compound, symmetry, system, method, remark, result, experimental value
Cu2ZnTeO6, C2/c, -, r2SCAN meta-GGA, -, Neel temperature 38 K, -
Fr2MoF5, "P4/mmm, tetragonal", -, r2SCAN with spin–orbit coupling, -, magnetic anisotropy constant -0.097 MJ/m³; magnetic anisotropy energy -0.12 meV per magnetic atom, -
Hf2N2S, "P-3m1, trigonal", Nb atom occupying a Hf lattice site, r2SCAN with HSE06 band edges, -, transition level below conduction band (+1/0) 0.01 eV, -
La6CoRu2Au, R3, 197Au Mössbauer spectrum, r2SCAN meta-GGA, -, quadrupole splitting (Au) -2.31 mm/s; field gradient Vzz (Au) -21.8 ×10²¹ V/m²; field gradient's asymmetry (Au) 0.00, -
FeRh2Ir, Cmmm, 193Ir Mössbauer spectrum, r2SCAN meta-GGA, -, quadrupole splitting (Ir) -0.48 mm/s; field gradient Vzz (Ir) -3.10 ×10²¹ V/m²; field gradient's asymmetry (Ir) 0.17, -
ZnIn2Se2S2, "P1, triclinic", -, r2SCAN+rVV10 and r2SCAN, -, hole polaron mass 0.68 m_e, -
AuSi, "C2/m, monoclinic", -, r2SCAN meta-GGA, -, field gradient Vzz (Au) 47.5 ×10²¹ V/m²; field gradient's asymmetry (Au) 0.19; quadrupole coupling size (Au) 628 MHz; highest NQR line (Au) 316 MHz, -
ZnInAlTeSe3, P1, -, r2SCAN+rVV10 and r2SCAN, -, hole polaron mass 0.47 m_e, -
cristobalite SiO2, "P41212, tetragonal", -, r2SCAN meta-GGA, -, thermal expansion at 300 K (a) 6.6 ppm/K; thermal expansion at 300 K (b) 6.6 ppm/K; thermal expansion at 300 K (c) 17.1 ppm/K, "linear thermal expansion coefficient 12.5 10⁻⁶/K (α-cristobalite, 293 to 373 K), linear thermal expansion coefficient 52.7 10⁻⁶/K (low cristobalite, along c, 301 to 491 K)"
Pt2CdSi, "Pmmn, orthorhombic", -, r2SCAN meta-GGA, -, field gradient Vzz (Pt) -31.2 ×10²¹ V/m²; field gradient's asymmetry (Pt) 0.42, -
Sr2NF, "Fd-3m, cubic", "native F interstitial, under the most favorable growth conditions for the defect", r2SCAN with HSE06 band edges, further charges may be stable, formation energy with Fermi level in mid gap 0.36 eV, -
BaSnV2O8, "P-3, trigonal", 300 K, r2SCAN meta-GGA, -, heat capacity weighted anharmonic linewidth percent of frequency 5.5, -
AuInAs2, P2/m, 197Au Mössbauer spectrum, r2SCAN meta-GGA, -, quadrupole splitting (Au) 2.85 mm/s; field gradient Vzz (Au) 26.4 ×10²¹ V/m²; field gradient's asymmetry (Au) 0.33, -
AsI3F6, "P-1, triclinic", -, r2SCAN+rVV10 shifted to the HSE06 gap, -, onset of direct absorption at 10 per μm 3.16 eV, -
Bi6TiV2O16, C2, -, r2SCAN meta-GGA, -, electron polaron mass 4.1 m_e, -
open-framework Si (Si24), Cmcm, "P on Si's site, site 8f at 0 0.03 0.09, in the growth that favours it most", r2SCAN with HSE06 band edges, further charges may be stable, formation energy with Fermi level in mid gap 0.46 eV, -